{"formula": "rutile tin dioxide", "sg": "#136", "case": "rhodium-on-tin substitution, charge 0, spin 1/2, about D2h symmetry, nucleus: Sn with 6 O at 2.06 to 2.07 Å, 3.7 Å from the atom with the most spin, mean of 4 alike", "xc": "HSE06 hybrid DFT", "remark": "the isotropic part lacks core polarization", "principal ¹¹⁹Sn hyperfine value (smallest in size) [MHz]": 4.86, "principal ¹¹⁹Sn hyperfine value (middle in size) [MHz]": 5.31, "principal ¹¹⁹Sn hyperfine value (largest in size) [MHz]": 6.19}
{"formula": "aluminum nitride", "case": "tin-on-aluminum substitution, charge 0, spin 1/2, about Cs symmetry, nucleus: Sn with 4 N at 2.10 to 2.16 Å, part of the defect and with the most spin", "xc": "HSE06 hybrid DFT", "remark": "this charge is never the stable one; the isotropic part lacks core polarization", "principal ¹¹⁹Sn hyperfine value (smallest in size) [MHz]": -10627, "principal ¹¹⁹Sn hyperfine value (middle in size) [MHz]": -10630, "principal ¹¹⁹Sn hyperfine value (largest in size) [MHz]": -10965}